We ran DFT-r2SCAN on ScB9N in R-3m (remark: metallic, and in good metals electrons carry most of the heat) and found that its B/G ratio is 1.37, its vl is 12.4 km s⁻¹, its transverse sound velocity is 7.54 km s⁻¹, its average elastic wave velocity vm is 8.33 km s⁻¹, its Debye temperature TD is 1246 K and its amorphous limit of the lattice thermal conductivity is 3.9 W m-1 K-1.

When F-type Sm2Si2O7 is calculated with DFT-r2SCAN, the B/G ratio is 2.17, the vl is 5.32 km s⁻¹, the transverse sound velocity is 2.84 km s⁻¹, the average elastic wave velocity vm is 3.17 km s⁻¹, the Debye temperature TD is 397 K and the amorphous limit of the lattice thermal conductivity is 1.1 W m-1 K-1.

When Ba2Cu5F14 in C2/c is calculated with DFT-r2SCAN, the B/G ratio is 4.17, the vl is 3.99 km s⁻¹, the transverse sound velocity is 1.70 km s⁻¹, the average elastic wave velocity vm is 1.92 km s⁻¹, the Debye temperature TD is 242 K and the amorphous limit of the lattice thermal conductivity is 0.74 W m-1 K-1.

When C20H20N2O8Zn in P-1 is calculated with r²SCAN+rVV10, the B/G ratio is 2.49, the vl is 4.47 km s⁻¹, the transverse sound velocity is 2.29 km s⁻¹, the average elastic wave velocity vm is 2.56 km s⁻¹, the Debye temperature TD is 371 K and the amorphous limit of the lattice thermal conductivity is 1.2 W m-1 K-1.

We ran DFT-r2SCAN on Tl2Zn(H2P2O7)2·2H2O in P-1 and found that its B/G ratio is 2.08, its vl is 3.16 km s⁻¹, its transverse sound velocity is 1.71 km s⁻¹, its average elastic wave velocity vm is 1.91 km s⁻¹, its Debye temperature TD is 249 K and its amorphous limit of the lattice thermal conductivity is 0.70 W m-1 K-1.

We ran DFT-r2SCAN on CaZn3(CO3)4 in R32 and found that its B/G ratio is 3.54, its vl is 6.60 km s⁻¹, its transverse sound velocity is 2.99 km s⁻¹, its average elastic wave velocity vm is 3.37 km s⁻¹, its Debye temperature TD is 462 K and its amorphous limit of the lattice thermal conductivity is 1.5 W m-1 K-1.

We ran r²SCAN+rVV10 on TiGeTe in P4/nmm (remark: metallic, and in good metals electrons carry most of the heat) and found that its B/G ratio is 1.27, its vl is 4.01 km s⁻¹, its transverse sound velocity is 2.48 km s⁻¹, its average elastic wave velocity vm is 2.74 km s⁻¹, its Debye temperature TD is 297 K and its amorphous limit of the lattice thermal conductivity is 0.66 W m-1 K-1.

We ran r²SCAN+rVV10 on C12H14O4Zn in Cc and found that its B/G ratio is 1.94, its vl is 4.44 km s⁻¹, its transverse sound velocity is 2.46 km s⁻¹, its average elastic wave velocity vm is 2.74 km s⁻¹, its Debye temperature TD is 401 K and its amorphous limit of the lattice thermal conductivity is 1.3 W m-1 K-1.

We ran DFT-r2SCAN on YAuO2 in R-3m and found that its B/G ratio is 4.42, its vl is 4.52 km s⁻¹, its transverse sound velocity is 1.88 km s⁻¹, its average elastic wave velocity vm is 2.13 km s⁻¹, its Debye temperature TD is 249 K and its amorphous limit of the lattice thermal conductivity is 0.71 W m-1 K-1.

We ran DFT-r2SCAN on Pr2AuP3 in Pnma (remark: metallic, and in good metals electrons carry most of the heat) and found that its B/G ratio is 1.91, its vl is 4.35 km s⁻¹, its transverse sound velocity is 2.41 km s⁻¹, its average elastic wave velocity vm is 2.69 km s⁻¹, its Debye temperature TD is 284 K and its amorphous limit of the lattice thermal conductivity is 0.64 W m-1 K-1.

When Cs2Ag2Ni(SCN)6·2H2O in P21/c is calculated with r²SCAN+rVV10, the B/G ratio is 2.64, the vl is 2.77 km s⁻¹, the transverse sound velocity is 1.39 km s⁻¹, the average elastic wave velocity vm is 1.56 km s⁻¹, the Debye temperature TD is 179 K and the amorphous limit of the lattice thermal conductivity is 0.46 W m-1 K-1.

When Sc3Pt2Ga in P4/mmm is calculated with DFT-r2SCAN (remark: metallic, and in good metals electrons carry most of the heat), the B/G ratio is 2.53, the vl is 4.50 km s⁻¹, the transverse sound velocity is 2.29 km s⁻¹, the average elastic wave velocity vm is 2.56 km s⁻¹, the Debye temperature TD is 291 K and the amorphous limit of the lattice thermal conductivity is 0.73 W m-1 K-1.